crystal & space group & method & result \\
\hline
Y₂Zn₇Ga intermetallic & P4̄m2, tetragonal & r²SCAN & reflectivity at 450 nm 48 %; reflectivity at 550 nm 49 %; reflectivity at 633 nm 49 %; reflectivity at 650 nm 53 % \\
La₂Ir₂Au intermetallic & Immm, orthorhombic & r²SCAN & real part of the dielectric function at 633 nm 3.1; imaginary part of the relative permittivity at 633 nm 15 \\
K₃Ir(CN)₆ & Pbcn, orthorhombic & r²SCAN & formation energy per atom -0.31 eV atom⁻¹ \\
CaMgAuIn & C2/m & r²SCAN & real part of the dielectric function at 633 nm -3.1; imaginary part of the relative permittivity at 633 nm 20 \\
Ba₂MgHfS₅ (barium magnesium hafnium sulfide) & Cmc2₁, orthorhombic & r2SCAN+rVV10 & shortest Mg–S distance 2.36 angstrom; shortest Hf–S distance 2.45 angstrom; shortest Ba–S distance 3.04 angstrom \\
Ni4Al11 & P-1 & r²SCAN & CIE L* 84; CIE 1976 a* coordinate 0.00; CIELAB b* 3; CIELAB chroma C* 3 \\
Ba₂Ag₂Te₃ (barium silver telluride) & C2/m, monoclinic & r2SCAN+rVV10 & band gap pressure coefficient -52.5 meV/GPa; calculated hydrostatic deformation potential of the gap (dE_g/dlnV) 1.99 eV; calculated logarithmic volume derivative of the minimum direct bandgap 1.52 eV; inverse volume compressibility 37.8 GPa \\
lanthanum diselenide (LaSe₂) & P4bm, tetragonal & r2SCAN+rVV10 shifted to the HSE06 gap & ordinary-ray index of refraction at a wavelength of 589 nm 3.03; n (E ∥ c, λ = 589 nm) 3.10 \\